non-crystalline InGaZnO4, O atom (bonded to 1 In and 2 Ga at 1.83 to 2.12 Å), quenched sample no. 3, free of defects; LAK on r2SCAN geometries (remark: such values missed their lab check; a learned potential made the glass); C_Q(¹⁷O): 5.42 MHz
monoclinic HfO2 in P21/c, Sn on Hf's site next to interstitial H, charge 0, spin 1/2, about C1 symmetry, nucleus: O with 2 Hf at 2.02 to 2.10 Å and 1 Sn at 2.05 Å, 2.05 Å from the atom with the most spin; DD-PBE0 on HSE06 geometries (remark: this charge is never the stable one); ¹⁷O isotropic hyperfine coupling constant: -70.3 MHz; A_dip(¹⁷O) (A∥ = A_iso + 2A_dip): -10.9 MHz; electric quadrupole interaction constant eQV_zz/h of O-17: -2.23 MHz; ∫(ρ↑ − ρ↓) dV over the atom's Voronoi cell: 0.070 electrons
bare Ru(0001), reaction CoCp(CO)2 → CoCp(CO)2* (between the inhibitors; CoCp(CO)2 = dicarbonyl(cyclopentadienyl)cobalt) at a full inhibitor layer of bis(dimethylamino)dimethylsilane (bound by SiMe2(NMe2)2 → SiC6H17N2* + ½ H2; 1.9 per nm²), 1.57 nm² cell, gas at 10 Pa; transition-state theory on r2SCAN+rVV10 (remark: not checked against measurements; from a constrained structure, not a true saddle; the inhibitors move aside, over an unknown barrier; the top may be a constrained point on the way into the layer; with estimated vibrations); log10(net TOF / s⁻¹) at 150 °C, without competing reactions: 1.0; log10(net TOF / s⁻¹) at 250 °C, without competing reactions: 0.5; log10(net TOF / s⁻¹) at 350 °C, without competing reactions: 0.3
an adatom of B on free-standing monolayer h-BN; r2SCAN+rVV10 (remark: the conduction band edge is a weakly bound state; such values missed their lab check); trap depth Ec − Et (+/0): 3.81 eV; trap depth Ec − Et (0/-): 1.35 eV
Ti-doped Pbcn Hf0.5Zr0.5O2 (6.25 cat.% Ti), stress-free, Hf15Zr15Ti2O64 SQS supercell, one configuration; r2SCAN+rVV10 (remark: not checked against measurements); calculated energy gap (counting any defect levels): 3.97 eV
loss of one Br atom from adsorbed SiBr3I to the surface, forming SiBr2I* and Br*, on Si-terminated TaSi2(10-12); harmonic transition-state theory on rev-vdW-DF2 (remark: this method missed its lab check on barriers); log10(k1/s⁻¹), forward step, T = 200 °C: 8.6; log10(k1/s⁻¹), forward step, T = 300 °C: 9.3; log10(k1/s⁻¹), forward step, T = 400 °C: 9.7; 300 °C reverse rate constant per site at unit coverages, log10(k/s⁻¹): -4.4; log10 of the fraction of gas-phase collisions with the surface that lead to reaction at 300 °C: -3.2
loss of one Br atom from adsorbed Al(CH3)3Br to the surface, forming Al(CH3)3* and Br*, on Al-terminated Al3Ti(110); RPBE//rev-vdW-DF2 (remark: only an estimate, as no saddle converged); ETS − EIS, with the adsorbed reactant as initial state: 0.15 eV
model 2 of the a-SiO2/a-InGaZnO4 interface with a nearby O vacancy and added F, in the amorphous SiO2, 1.7 Å away from interface 1; DFT-r2SCAN (remark: one site in one model; a nearby site is lower; a lower state of another sort isn't counted; not checked against measurements); F binding energy relative to interstitial F 5.4 Å into a-SiO2, positive if bound, EF at the CBM of a-InGaZnO4: 4.25 eV
Ni2Al3 in P-3m1, trigonal, Ni–vacancy pair on the Al sublattice; RPBE (remark: the same calculation in r2SCAN missed its lab check on diffusion in compounds; its lowest form is Ni vacancy plus 2 × Ni on Al's site); effective formation energy at 300 °C and exact stoichiometry: 4.61 eV
t-Hf0.5Zr0.5O2 (space group P42/nmc) with uncompensated vacancies on 1.56% of the O sublattice, in-plane cell vectors of the polar phase's (111) plane scaled by 0% biaxial strain, own orientation of lowest energy, one special quasi-random Hf16Zr16O63 cell; DFT-r2SCAN (remark: the same calculation in r2SCAN+rVV10 missed its lab check); mean static dielectric constant at fixed strain: 76.7; clamped out-of-plane static dielectric constant, with the fourfold axis tilted about 55° from the normal: 84.6; lowest eigenvalue of the clamped static dielectric tensor: 17.7; intermediate principal component of the static permittivity tensor (clamped): 91.7; largest principal static relative permittivity ε^S: 120.7
zinc-blende SiGe in F-43m, interstitial C, an ordered alloy, charge +1, spin 1/2, about C2v symmetry, nucleus: Si with 4 Ge at 2.33 to 2.41 Å, 3.49 Å from the atom with the most spin, mean of 2 alike; PBEsol on HSE06 geometries (remark: sensitive to the k-mesh); ∫(ρ↑ − ρ↓) dV over the atom's Voronoi cell: 0.013 electrons
WBe12 in I4/mmm, r2SCAN structure; DFT-PBEsol; average Fermi velocity: 7.59 ×10⁵ m/s
amorphous TiO2 surface bearing 4.1 OH groups per nm², reaction O-H* + Mo(NtBu)2(NMe2)2 → O-Mo(NtBu)2(NMe2)* + HNMe2 (Mo(NtBu)2(NMe2)2 = bis(tert-butylimido)bis(dimethylamido)molybdenum), lateral cell area 1.46 nm², under 10 Pa of gas; transition-state theory on rev-vdW-DF2//r2SCAN+rVV10 (remark: this method missed its lab check on sticking probabilities; a lower path may exist; one patch of a glass that a learned potential made; with estimated vibrations); Arrhenius activation energy of the reaction from the adsorbed state at 250 °C: 0.16 eV; log10[k(250 °C)/s⁻¹] for the adsorbed precursor state reacting: 12.3; log10 of the backward rate constant (s⁻¹) at 250 °C: 3.7; log10 of the fraction of impinging molecules that react at 250 °C: -0.7
SiH2-Si bond hydrolysis on model Si(100) (edge of a Si10 cage, H caps, water as reactant and solvent), neat H₂O, direct path not via an adduct, 3 added explicit H₂O; ωB97M-V/C-PCM//B3LYP-D4 (remark: this method missed its lab check); free energy of the pre-reaction complex with respect to the isolated reactants at 25 °C: 30.2 kJ/mol; Gibbs free energy of the intermediate (bond cleaved, new group on the central atom) relative to the separated reactants at 25 °C: 113.7 kJ/mol; TS2 free energy vs. free reactants (2 H transfers, 25 °C): 116.2 kJ/mol; free energy of the product complex with respect to the isolated reactants at 25 °C: -23.3 kJ/mol
α-cristobalite SiO2 (101) with a trimethylsiloxy grafting density of 2.4 nm⁻² and a surface OH density of 2.4 nm⁻², surface O atom (bonded to H and Si, and to B of the adsorbate; 3.2 Å below the adsorbate-free surface's top heavy atom) beside intact adsorbed BF3, θ = 0.61 nm⁻²; r2SCAN ΔSCF on r2SCAN+rVV10 geometries (remark: its lab check passed, but had no case like this; one of several forms of this termination); O 1s XPS peak position on a binding-energy scale zeroed at the adsorbate-free surface's vacuum level and calibrated with one measured line: 539.63 eV; O 1s CLS relative to the substrate component: 2.36 eV; initial-state O 1s chemical shift referenced to the substrate signal: 1.96 eV; final-state contribution to the O 1s core-level shift relative to the substrate peak: 0.40 eV
the gas-phase dissociative electron attachment e⁻ + CH3CF3 → CH3CF2⁻ + F, parent molecule: 1,1,1-trifluoroethane; B2GP-PLYP-D3(BJ)//ωB97X-D3(BJ) (remark: not checked against measurements); thermochemical threshold Eth(0 K): 4.72 eV
amorphous indium gallium zinc oxide (In:Ga:Zn = 5:1:3 in atomic ratio) with interstitial hydrogen, 168-atom supercell, sample 4; DD-PBE0 (remark: a learned potential made the glass; not checked against measurements); energy below the CB edge at which the formation energies of the most stable +1 site and the most stable -1 site cross (hydride only for charge -1): -0.85 eV; E_CBM − ε(+1/-1), each charge state in its own ground-state site: -0.56 eV
wurtzite AlN in P63mc, Mg on Al's site, charge 0, spin 1/2, about C3v symmetry, nucleus: N with 4 Al at 1.89 to 1.90 Å, 2.9 Å from the atom with the most spin, mean of 3 alike; DD-PBE0 on HSE06 geometries; isotropic hyperfine parameter A_iso of ¹⁴N: 2.56 MHz; dipolar hyperfine coupling T of ¹⁴N (A∥ = A_iso + 2T): 3.09 MHz; ¹⁴N nuclear quadrupole coupling constant: 0.36 MHz; ∫(ρ↑ − ρ↓) dV over the atom's Voronoi cell: 0.054 electrons
tetragonal (P42/nmc) HfO2 doped with 6.25 at.% Sn (cation basis), in-plane cell vectors of the polar phase's (111) plane scaled by 0% biaxial strain, own orientation of lowest energy, one special quasi-random Hf30Sn2O64 cell; DFT (LDA) (remark: not checked against measurements); average ion-clamped dielectric constant ε∞: 5.17
aqueous conversion of [Co(C3H4N2)(OH)(H2O)4]⁺ (octahedral, quartet, ligand bound by 1 ring N, protonated at ring N) to [Co(C3H4N2)(OH)(H2O)3]⁺ (trigonal bipyramidal, quartet, ligand bound by 1 ring N, protonated at ring N), balanced by liquid water; ligand, in any protonation state: pyrazole; PBE0-D3(BJ)/SMD//B3LYP-D4 with no outer waters (remark: not checked against measurements); standard Gibbs energy change at 25 °C: 0.2 kJ/mol
amorphous In-Ga-Zn-O (In:Ga:Zn = 1:1:2), In atom (with a share of the trapped electrons; neighbours O at 2.18, 2.19, 2.31 and 2.32 Å; nearest metal In at 2.89 Å; 3.76 Å from the defect) at interstitial H (charge -1; as a hydroxyl; nearest metals Ga at 2.3 Å, Zn at 2.4 Å, Zn at 2.5 Å, Zn at 2.5 Å and In at 3.1 Å); DFT-r2SCAN (remark: not checked against measurements; a learned potential made the glass; it may ionize in a larger cell; metals trap two of the electrons, and in HSE06 such forms are almost never as stable as charge +1; without the cell's charged background, about 0.2 eV higher per unit of positive charge; with the core hole its sign may differ); initial-state In 1s core-level binding energy shift relative to the In average in the defect-free film: 0.04 eV; initial-state ΔBE(In 1s) vs. the same atom without the defect: 0.12 eV
ZrCo2Si2 in I4/mmm, (101) top surface, current along [010], single crystal with fully diffuse surfaces; r2SCAN + a Boltzmann size-effect model (remark: not checked against measurements; its bulk resistivity comes from a calculation that missed its lab check); resistivity of a 5 nm wide square wire at 295 K: 52.6 uOhm cm; resistivity of a 10 nm wide square wire at 295 K: 35.5 uOhm cm; resistivity of a 20 nm wide square wire at 295 K: 26.2 uOhm cm
amorphous Al2O3 surface bearing 7.2 OH groups per nm², reaction O-H* + Mo(NtBu)2(NMe2)2 → O-Mo(NtBu)2(NMe2)* + HNMe2 (Mo(NtBu)2(NMe2)2 = bis(tert-butylimido)bis(dimethylamido)molybdenum) at a full inhibitor layer of butylphosphonic acid (bound by BuPO3H2 + OH* → PC4H10O3* + H2O; 5.4 per nm²), lateral cell area 1.11 nm², under 10 Pa of gas; transition-state theory on rev-vdW-DF2//r2SCAN+rVV10 (remark: not checked against measurements; crowded by its periodic images; from a constrained structure, not a true saddle; one patch of a glass that a learned potential made; the reference layer relaxed to a lower form; the slab has a lower form; with estimated vibrations); log10[k(250 °C)/s⁻¹] for the adsorbed precursor state reacting: -171.1
YNi2P2 in I4/mmm, tetragonal, cell and coordinates from the r²SCAN meta-GGA; LAK + Boltzmann transport with a constant relaxation time (remark: the same calculation in r2SCAN missed its lab check on Hall coefficients for a constant mean free path); ordinary Hall coefficient R0 at 295 K in a weak field parallel to a (negative for electron-like carriers): 1.16 ×10⁻¹⁰ m³/C; ordinary weak-field Hall coefficient at 295 K with the field along the c axis (negative for electron-like carriers): 1.72 ×10⁻¹⁰ m³/C; ordinary Hall coefficient R0 in the weak-field limit at 295 K, averaged over directions (negative for electron-like carriers): 1.34 ×10⁻¹⁰ m³/C
gaseous TaCl4(OEt); PBE0-D3(BJ); molecular dipole: 3.72 D; energy of the highest-lying occupied molecular orbital: -8.64 eV; calculated E_gap (HOMO-LUMO): 5.45 eV; zero-point vibrational energy (ZPVE): 198.9 kJ/mol; S° at T = 298 K: 476 J/(mol K); harmonic wavenumber of the strongest infrared band: 1138 1/cm
elementary step Mo(NH)Br* + H* → Mo(NH)* + HBr* on β-Mo2N(001) with mixed Mo/N termination; harmonic transition-state theory on r2SCAN+rVV10//rev-vdW-DF2 (remark: the same calculation in rev-vdW-DF2 missed its lab check on barriers; probably too high; only an estimate, as no saddle converged); log10 of the forward rate constant in s⁻¹ at 200 °C, per site at unit coverages: -18.8; log10 of the forward rate constant in s⁻¹ at 300 °C, per site at unit coverages: -13.0; log10 of the forward rate constant in s⁻¹ at 400 °C, per site at unit coverages: -8.8
TiCl4 adsorbed on the amorphous Ta2O5 surface carrying 4.7 OH per square nanometre, adsorbed as the whole molecule, 0.79 per square nanometre; ωB97M-V//r2SCAN+rVV10 (remark: not checked against measurements; distant slab atoms move, so it may depend on the cell's size; one small patch, and a learned potential made the glass; the surface is metastable, as it has a lower form); E_ads (negative for stable adsorption): -1.58 eV
NH2/NH-terminated β-Si3N4(0001) with 6.0 NH2 nm⁻² and 6.0 NH nm⁻², C atom (in C7H9Ru; bonded to H, 2 C and Ru; one of 4 alike) of the adsorbed product of the step N-H* + Ru(EtCp)2 → N-Ru(EtCp)* + EtCpH, θ = 0.67 nm⁻²; r2SCAN+rVV10 (remark: the product may have lower forms); carbon–hydrogen bond length: 1.08 Å; min. C-C bond distance: 1.42 Å; longest C-C bond distance: 1.45 Å; carbon–ruthenium bond length: 2.17 Å; height z (z = 0 at the top heavy atom of the adsorbate-free surface): 2.9 Å
the gas-phase dissociative ionization e⁻ + SiF2(OtBu) → SiF2⁺ + OtBu + 2 e⁻; PBE0-D3(BJ)//ωB97X-D3(BJ) (remark: not checked against measurements); thermochemical threshold Eth(0 K): 13.57 eV
clean W(110), reaction Hf(MeCp)2Me2 → HfC13H15* + H* + H* + CH3* (in which further bonds part too; Hf(MeCp)2Me2 = dimethylbis(methylcyclopentadienyl)hafnium), 1.13 nm² supercell; RPBE//r2SCAN+rVV10 (remark: not checked against measurements; other bonds change too); reaction energy with the products still adsorbed and the surface annealed, referenced to the separated reactants: -1.73 eV
unsupported (111) nanosheet comprising 5 cationic layers of m-Hf0.5Zr0.5O2 (P21/c), alternating Hf and Zr planes, in-plane lattice parameters relaxed, as-cut areas used, clean surfaces; r2SCAN+rVV10 (remark: not checked against measurements); surface energy σ (mean of both faces): 1.58 J/m^2; E − E(bulk monoclinic P21/c): 483.8 meV per cation; magnitude of the vacuum-level step across the film: 0.01 eV
bare GaAs(110), reaction Si (adatom) + Ga (top layer) → Si (top layer) + Ga (adatom) (an adatom's exchange into the top layer), 1.35 nm² surface cell; transition-state theory on RPBE//r2SCAN+rVV10 (remark: not checked against measurements); common logarithm of the reaction rate constant over the barrier (s⁻¹) at T = 400 °C: 9.2; common logarithm of the reaction rate constant over the barrier (s⁻¹) at T = 550 °C: 9.8; common logarithm of the reaction rate constant over the barrier (s⁻¹) at T = 700 °C: 10.3